AgInTeSe (#9)
functional: r2SCAN+rVV10
shear modulus G: 13 GPa
Young's modulus E: 36 GPa

B22P3S4 (#166)
functional: DFT-r2SCAN
shear modulus G: 57 GPa
Young's modulus E: 134 GPa

Hf3TiB4N2 (P-6m2)
functional: DFT-PBEsol
shear modulus G: 207 GPa
Young's modulus E: 494 GPa

Nb3Ag (#123)
functional: r2SCAN+rVV10
shear modulus G: 51 GPa
Young's modulus E: 139 GPa

ScAsSe3 (#62)
functional: r2SCAN+rVV10
shear modulus G: 22 GPa
Young's modulus E: 52 GPa

Cu4MoO5 (#82)
functional: r2SCAN+rVV10
shear modulus G: 15 GPa
Young's modulus E: 41 GPa

NaCl-type strontium monoxide
functional: DFT-r2SCAN
shear modulus G: 60 GPa
Young's modulus E: 148 GPa
experimental value: shear modulus 58.7 GPa, Young's modulus 143 GPa (cubic, polycrystal, 293 K, isotropic average from single-crystal data)

PbVO3 (#62)
functional: r2SCAN+U
shear modulus G: 22 GPa
Young's modulus E: 54 GPa

GdFePd6 (#225)
functional: DFT-r2SCAN
shear modulus G: 57 GPa
Young's modulus E: 152 GPa

LiFeInWO6 (#1)
functional: r2SCAN+U
shear modulus G: 69 GPa
Young's modulus E: 180 GPa

indium oxide hydroxide (#31)
functional: r2SCAN+rVV10
shear modulus G: 68 GPa
Young's modulus E: 176 GPa

Ta2NbRu3 (#51)
functional: DFT-r2SCAN
shear modulus G: 80 GPa
Young's modulus E: 217 GPa